First-principles data

Q: What does SevenNet-l3i5 (machine-learned potential) give for rhombohedral ScInGa<sub>2</sub>O<sub>6</sub> [R3]?
A: The min. optical phonon freq. at Γ (imag. as negative) is 139.4 cm-1.

Q: What does DFT (PBE) give for ScAl3O6 [P-3m1] (at 4 GPa)?
A: The min. optical phonon freq. at Γ (imag. as negative) is 139.8 cm-1 and the average ε<sub>∞</sub> is 3.665.

Task: estimate the DFT (PBEsol) result for trigonal Mg<sub>2</sub>AsCl [P3m1] (+2.4% biaxial (0001) strain at constant perpendicular cell length).
Answer: min. optical phonon freq. at Γ (imag. as negative) 60.37 cm-1

Q: What does PET-MAD-S 1.6 (machine-learned potential) give for orthorhombic Cd<sub>2</sub>BeS<sub>2</sub>Se [Imm2]?
A: The min. optical phonon freq. at Γ (imag. as negative) is 57.08 cm-1.

Task: estimate the DFT (PBEsol) result for orthorhombic SiGe [Pmma] (at 3 gigapascals).
Answer: min. optical phonon freq. at Γ (imag. as negative) 85.11 cm-1

Task: estimate the PET-MAD-S 1.6 (machine-learned potential) result for GePb3 [P-4m2].
Answer: min. optical phonon freq. at Γ (imag. as negative) 25.02 cm-1

Q: What does DFT (PBEsol) give for orthorhombic Ga<sub>2</sub>AlAs<sub>3</sub> [Imm2] (+1.5% equibiaxial strain in (001))?
A: The min. optical phonon freq. at Γ (imag. as negative) is 75.68 cm-1.

Q: What does EAM (force field) give for PtCoPd [P3m1]?
A: The min. optical phonon freq. at Γ (imag. as negative) is 75.40 cm-1.

Q: What does GFN1-xTB (tight binding) give for wurtzite indium(III) nitride (+1.5% biaxial (0001) strain at constant perpendicular cell length)?
A: The min. optical phonon freq. at Γ (imag. as negative) is 68.36 cm-1.

Task: estimate the PET-OMat-S (machine-learned potential) result for ScSbSeTe2 [Imm2].
Answer: min. optical phonon freq. at Γ (imag. as negative) -57.61 cm-1

Task: estimate the DFT (PBE) result for HfSiC2 [P3m1] (-1.5% biaxial strain in the (11-20) plane).
Answer: min. optical phonon freq. at Γ (imag. as negative) 25.62 cm-1

Task: estimate the DFT (PBEsol) result for hexagonal Na<sub>2</sub>Be<sub>2</sub>AsSb [P-6m2].
Answer: min. optical phonon freq. at Γ (imag. as negative) 56.62 cm-1

Task: estimate the PET-OMat-S (machine-learned potential) result for tetragonal Pb<sub>3</sub>Zr<sub>2</sub>Se<sub>7</sub> [I4/mmm].
Answer: min. optical phonon freq. at Γ (imag. as negative) -88.20 cm-1

Task: estimate the PET-OMat-S (machine-learned potential) result for hcp Ag [P63/mmc].
Answer: min. optical phonon freq. at Γ (imag. as negative) 65.90 cm-1

Task: estimate the DFT (PBEsol) result for SiGeN2O [P21] (-1% biaxial strain in the (100) plane).
Answer: min. optical phonon freq. at Γ (imag. as negative) 159.6 cm-1, average ε<sub>∞</sub> 3.718 and long-wavelength index of refraction (isotropic average) 1.928

Task: estimate the DFT (PBE) result for L12 NbZn<sub>3</sub> [Pm-3m].
Answer: min. optical phonon freq. at Γ (imag. as negative) 143.5 cm-1